First-principles data

Gd3YAl4O12 (Pm) / r²SCAN / total magnetic moment per atom 0.35 μB per atom
PuNi₂GeH (Cmcm) / r²SCAN / total magnetic moment per atom 0.00 μB per atom